DFT results

formula; space group; system; functional; result
ZnBi2O6; C2; -; DFT (LDA); density of electronic states g(E) within roughly 0.2 eV on either side of the Fermi level 0.192 states/eV per atom
AgCo; R-3m; moments aligned ferromagnetically; DFT (LDA); "density of electronic states g(E) within roughly 0.4 eV on either side of the Fermi level 1.208 states/eV per atom; spin polarisation near the Fermi level -73.80 %; maximum atom-resolved spin moment 1.683 μB"